Q: What does MACE-MPA-0 (machine-learned potential) give for magnesium cadmium zinc oxide (MgCd2Zn4O7) in R3m, #160?
A: The atomic volume is 13.6 Å³ per atom.

Q: What does r2SCAN give for lanthanum gold zinc silicide (La2AuZnSi2) in P-6m2, #187?
A: The electrical resistivity at 300 K is 111.2 μΩ cm.

Q: What does rVV10 give for tungsten dioxydichloride in Pmc21, #26 ((100) in-plane biaxial strain of -1%) (remark: without LO-TO splitting)?
A: The highest-frequency Γ mode without LO–TO splitting is 967 cm-1.

Task: estimate the HSE06 result for titanium carbide (Ti6C) in P-31m, #162 (lattice parameters set to Ti6N values).
Answer: DOS near EF (about ±0.2 eV) 0.318 states/eV per atom

Q: What does HSE06 give for barium lanthanum neodymium nitride (Ba4LaNd3N4) in I4mm, #107?
A: The magnetization M is 0.76 μB/atom.

Task: estimate the TM result for Si3Ge2Sn in I-4m2.
Answer: atomic volume 22.6 Å³ per atom

Q: What does r2SCAN give for the Sr-Al compound Sr2Al3 in Fdd2, #43 (lattice parameters set to Ca2Al3 values)?
A: The DOS near EF (about ±0.2 eV) is 0.544 states/eV per atom.

Task: estimate the PET-OMat-S (machine-learned potential) result for magnesium silicide (Mg3Si2) in P4/mbm, #127.
Answer: C44 23.11 GPa, Poisson's ratio (Voigt–Reuss–Hill average) 0.288, polycrystalline longitudinal sound velocity 6.697 km s⁻¹, vt (polycrystal) 3.652 km s⁻¹ and elastic Debye temperature θD 452.8 K